DFT results

hexagonal Ru (ruthenium) (P6_3/mmc), Mo substituting for Ru at the unstable stacking fault for 1/3[1-100] slip on (0001); PBEsol on r2SCAN geometries (remark: not checked against measurements; the reference site may not be converged); ΔE_seg (site adjacent to the fault plane, nearest position, negative = segregation favored) -0.092 eV
cubic AlIr (Pm-3m), Sc substituting for Al at the (110) antiphase boundary, R = 1/2[1-11], after in-plane sliding away from the ideal structure; RPBE on r2SCAN geometries (remark: not checked against measurements); ΔE_seg (site adjacent to the fault plane, nearest position, negative = segregation favored) 0.092 eV
cubic Si (silicon) (Fd-3m), Al substituting for Si at an extrinsic stacking fault (ESF) on (111), q = -1; PBEsol on rescaled r2SCAN geometries (VASP) (remark: not checked against measurements); ΔE_seg (site adjacent to the fault plane, nearest position, negative = segregation favored) -0.025 eV; minimum segregation energy among sites near the fault, negative if attractive -0.027 eV
single Al dopant replacing a host atom 4.0 Å under the Rh(110) surface; BEEF-vdW on rescaled rev-vdW-DF2 geometries (remark: the same calculation in rev-vdW-DF2 missed its lab check on pure metals; reference state: run without spin, though it may be magnetic); energy change on moving the impurity to this site from an equivalent site 5.2 Å below the surface -0.04 eV
cubic Al (aluminum) (Fm-3m), In substituting for Al at the unstable stacking fault for 1/6[11-2] slip on (111); r2SCAN (remark: not checked against measurements); ΔE_seg (site adjacent to the fault plane, nearest position, negative = segregation favored) -0.103 eV; change in fault energy per 1% of sites, estimated for a dilute random solid solution -5.1 mJ/m²
cubic TiN (titanium nitride) (Fm-3m), Ni substituting for Ti at the cation-centred (111) coherent twin boundary; r2SCAN (remark: not checked against measurements; the reference site may not be converged; a lower structure may be missing); ΔE_seg (site adjacent to the fault plane, nearest position, negative = segregation favored) -0.088 eV; change in fault energy per 1% of sites, estimated for a dilute random solid solution 6.1 mJ/m²
substitutional I on the Si site 0.6 Å below the Ni-terminated δ-Ni2Si(100) surface, I relaxes to an off-site position, axes chosen so that b < a < c; r2SCAN+rVV10 on rescaled rev-vdW-DF2 geometries (remark: the same calculation in rev-vdW-DF2 missed its lab check on pure metals; reference state: a host atom moved far off its site); energy change on moving the impurity to this site from an equivalent site 3.5 Å below the surface -4.32 eV
cubic GaSb (gallium antimonide) (F-43m), In_Ga at the (111) CTB, rotational twin, charge state 0; PBEsol on r2SCAN geometries (remark: not checked against measurements); ΔE_seg (site adjacent to the fault plane, nearest position, negative = segregation favored) -0.019 eV
cubic Cu (copper) (Fm-3m), Ge substituting for Cu at an extrinsic stacking fault (ESF) on (111); RPBE on r2SCAN geometries (remark: not checked against measurements); ΔE_seg (site adjacent to the fault plane, nearest position, negative = segregation favored) -0.064 eV
cubic GaP (gallium phosphide) (F-43m), C_Ga at the (111) intrinsic stacking fault, q = +1; HSE06 on r2SCAN geometries (VASP) (remark: not checked against measurements; uncertain by about 0.005 eV from the potential step across the fault); dopant segregation energy at the site closest to the fault plane, taken from the side of the polar fault with the lower dopant energy, negative values meaning segregation is favored 0.016 eV; dopant segregation energy at the most favorable site near the fault, taken from the side of the polar fault with the lower dopant energy, negative values meaning segregation is favored -0.030 eV
cubic BN (boron nitride) (F-43m), C_B at the (111) CTB, rotational twin, charge state +1; HSE06 on r2SCAN geometries (remark: not checked against measurements); dopant segregation energy at the site closest to the fault plane, taken from the side of the polar fault with the lower dopant energy, negative values meaning segregation is favored 0.079 eV; dopant segregation energy at the most favorable site near the fault, taken from the side of the polar fault with the lower dopant energy, negative values meaning segregation is favored -0.022 eV
Si-terminated IrSi(011) slab with I substituted at one Si site 1.5 Å below the surface, indices refer to a cell with b < a < c; RPBE on rescaled rev-vdW-DF2 geometries (remark: the same calculation in rev-vdW-DF2 missed its lab check on pure metals; a whole plane shifted sideways, so it may depend on the slab's size; metastable, as the impurity lies over 1 eV lower away from the site; reference state: a whole plane shifted sideways, so it may depend on the slab's size); energy change on moving the impurity to this site from an equivalent site 4.5 Å below the surface 0.14 eV